RPBE predicts that Ta migration by the vacancy mechanism in Au (Fm-3m) (path: the lowest for long-range travel, on Au's site, paired with a vacancy of Au) (remark: the same calculation in PBEsol missed its lab check) has a pressure derivative of the migration barrier, dE_m/dP of 4.8 Å³, a strain derivative of the migration barrier for biaxial strain in the (111) plane (tensile positive), minimum over orientations of -40 meV/%, a dE_m/dε for in-plane biaxial strain, (111) plane (ε > 0 in tension, max. over orientations) of -2 meV/%, a smallest signed change in migration barrier per unit tensile strain over all orientations, uniaxial stress along [100] of -71 meV/% and a max. dE_m/dε over orientations (uniaxial stress ∥ [100], tensile ε > 0) of 31 meV/%.

RPBE gives Ru migration by the vacancy mechanism in Nb (Im-3m) (path: the lowest for long-range travel, on Nb's site, paired with a vacancy of Nb) (remark: an unconfirmed saddle; the same calculation in PBEsol missed its lab check) a pressure derivative of the migration barrier, dE_m/dP of 1.3 Å³, a strain derivative of the migration barrier for biaxial strain in the (110) plane (tensile positive), minimum over orientations of -39 meV/%, a dE_m/dε for in-plane biaxial strain, (110) plane (ε > 0 in tension, max. over orientations) of 25 meV/% and a strain coefficient of the migration energy under uniaxial tension along [100] of -4 meV/%.

DFT-r2SCAN gives interstitial In (Inᵢ) diffusion in α-beryllium oxide (path: the lowest for long-range travel, charge +1) (remark: a rival form or path lies close; not checked against measurements) a pressure derivative of the migration barrier, dE_m/dP of 4.1 Å³, a strain derivative of the migration barrier for biaxial strain in the (001) plane (tensile positive) of -1 meV/%, a smallest signed change in migration barrier per unit tensile strain over all orientations, uniaxial stress along [100] of -14 meV/% and a max. dE_m/dε over orientations (uniaxial stress ∥ [100], tensile ε > 0) of 20 meV/%.

DFT-HSE06 predicts that interstitial In (Inᵢ) diffusion in θ-alumina (path: the lowest for long-range travel along one line, charge +1) (remark: a rival form or path lies close; not checked against measurements) has a pressure derivative of the migration barrier, dE_m/dP of -5.9 Å³, a strain derivative of the migration barrier for biaxial strain in the (001) plane (tensile positive) of 10 meV/% and a strain coefficient of the migration energy under uniaxial tension along [100] of 25 meV/%.

DFT-HSE06 gives vacancy-mediated Cd diffusion on the Zn sublattice in zinc oxide (path: the lowest for long-range travel, charge -2) (remark: a rival form or path lies close; not checked against measurements) a pressure derivative of the migration barrier, dE_m/dP of 0.6 Å³, a strain derivative of the migration barrier for biaxial strain in the (001) plane (tensile positive) of -5 meV/%, a smallest signed change in migration barrier per unit tensile strain over all orientations, uniaxial stress along [100] of -11 meV/% and a max. dE_m/dε over orientations (uniaxial stress ∥ [100], tensile ε > 0) of 4 meV/%.

DFT-PBEsol predicts that interstitial Sb (Sbᵢ) diffusion in gallium phosphide (path: the lowest for long-range travel, charge +1) (remark: a rival form or path lies close; not checked against measurements) has a pressure derivative of the migration barrier, dE_m/dP of -4.2 Å³, a strain derivative of the migration barrier for biaxial strain in the (001) plane (tensile positive), minimum over orientations of 5 meV/%, a dE_m/dε for in-plane biaxial strain, (001) plane (ε > 0 in tension, max. over orientations) of 35 meV/%, a smallest signed change in migration barrier per unit tensile strain over all orientations, uniaxial stress along [110] of -77 meV/% and a max. dE_m/dε over orientations (uniaxial stress ∥ [110], tensile ε > 0) of 81 meV/%.

DFT-HSE06 predicts that Ga migration by the vacancy mechanism in CaF2 (Fm-3m) (path: the lowest for long-range travel, on Ca's site, paired with a vacancy of Ca, charge -1) (remark: a rival form or path lies close; not checked against measurements) has a pressure derivative of the migration barrier, dE_m/dP of 8.9 Å³, a strain derivative of the migration barrier for biaxial strain in the (001) plane (tensile positive), minimum over orientations of -116 meV/%, a dE_m/dε for in-plane biaxial strain, (001) plane (ε > 0 in tension, max. over orientations) of 24 meV/%, a smallest signed change in migration barrier per unit tensile strain over all orientations, uniaxial stress along [110] of -90 meV/% and a max. dE_m/dε over orientations (uniaxial stress ∥ [110], tensile ε > 0) of 103 meV/%.

DFT-r2SCAN predicts that interstitial Cu (Cuᵢ) diffusion in quartz-type germanium dioxide (path: the lowest for long-range travel along one line, charge +2) (remark: a rival form or path lies close; not checked against measurements) has a pressure derivative of the migration barrier, dE_m/dP of 2.3 Å³.

DFT-PBEsol predicts that Ta migration by the interstitial mechanism in HfSiO4 (I41/amd) (path: the lowest for long-range travel along one line, charge +2) (remark: a rival form or path lies close; not checked against measurements) has a pressure derivative of the migration barrier, dE_m/dP of 1.2 Å³.

DFT-r2SCAN predicts that interstitial Ni (Niᵢ) diffusion in c-boron nitride (path: the lowest for long-range travel, charge +2) (remark: a rival form or path lies close; not checked against measurements) has a pressure derivative of the migration barrier, dE_m/dP of 1.7 Å³, a strain derivative of the migration barrier for biaxial strain in the (001) plane (tensile positive), minimum over orientations of -121 meV/%, a dE_m/dε for in-plane biaxial strain, (001) plane (ε > 0 in tension, max. over orientations) of -36 meV/%, a smallest signed change in migration barrier per unit tensile strain over all orientations, uniaxial stress along [110] of -173 meV/% and a max. dE_m/dε over orientations (uniaxial stress ∥ [110], tensile ε > 0) of 137 meV/%.

RPBE gives vacancy-mediated Ga diffusion on the Ni sublattice in nickel (path: the lowest for long-range travel) (remark: this method missed its lab check) a pressure derivative of the migration barrier, dE_m/dP of 1.9 Å³, a strain derivative of the migration barrier for biaxial strain in the (111) plane (tensile positive) of -30 meV/%, a smallest signed change in migration barrier per unit tensile strain over all orientations, uniaxial stress along [100] of -77 meV/% and a max. dE_m/dε over orientations (uniaxial stress ∥ [100], tensile ε > 0) of 35 meV/%.

DFT-HSE06 gives interstitial Ag (Agᵢ) diffusion in rhombohedral perovskite lanthanum aluminate (path: the lowest for long-range travel, charge +1) (remark: rough, as the host's stress is far from linear; a rival form or path lies close; not checked against measurements) a pressure derivative of the migration barrier, dE_m/dP of 5.3 Å³, a strain derivative of the migration barrier for biaxial strain in the (001) plane (tensile positive) of -40 meV/%, a smallest signed change in migration barrier per unit tensile strain over all orientations, uniaxial stress along [100] of -140 meV/% and a max. dE_m/dε over orientations (uniaxial stress ∥ [100], tensile ε > 0) of 81 meV/%.

DFT-PBEsol predicts that F migration by the vacancy mechanism in cubic Sc2O3 (Ia-3) (path: the lowest for long-range travel, on O's site, paired with a vacancy of O, charge +3) (remark: the pair may not be bound; a rival form or path lies close; not checked against measurements) has a pressure derivative of the migration barrier, dE_m/dP of 3.4 Å³, a strain derivative of the migration barrier for biaxial strain in the (001) plane (tensile positive), minimum over orientations of -82 meV/%, a dE_m/dε for in-plane biaxial strain, (001) plane (ε > 0 in tension, max. over orientations) of -14 meV/%, a smallest signed change in migration barrier per unit tensile strain over all orientations, uniaxial stress along [110] of -46 meV/% and a max. dE_m/dε over orientations (uniaxial stress ∥ [110], tensile ε > 0) of 19 meV/%.

DFT-r2SCAN predicts that Ni migration by the vacancy mechanism in alpha-Ti (P63/mmc) (path: the lowest for long-range travel within one plane, on Ti's site, paired with a vacancy of Ti) (remark: a rival form or path lies close; the same calculation in PBEsol missed its lab check) has a pressure derivative of the migration barrier, dE_m/dP of 1.1 Å³, a strain derivative of the migration barrier for biaxial strain in the (001) plane (tensile positive) of -55 meV/%, a smallest signed change in migration barrier per unit tensile strain over all orientations, uniaxial stress along [100] of -29 meV/% and a max. dE_m/dε over orientations (uniaxial stress ∥ [100], tensile ε > 0) of 8 meV/%.

DFT-r2SCAN predicts that vacancy-mediated Hf diffusion on the Y sublattice in cubic yttrium oxide (Ia3̄) (path: the lowest for long-range travel, charge -2) (remark: a rival form or path lies close; not checked against measurements) has a pressure derivative of the migration barrier, dE_m/dP of 6.8 Å³, a strain derivative of the migration barrier for biaxial strain in the (001) plane (tensile positive), minimum over orientations of -269 meV/%, a dE_m/dε for in-plane biaxial strain, (001) plane (ε > 0 in tension, max. over orientations) of 69 meV/%, a smallest signed change in migration barrier per unit tensile strain over all orientations, uniaxial stress along [110] of -155 meV/% and a max. dE_m/dε over orientations (uniaxial stress ∥ [110], tensile ε > 0) of 52 meV/%.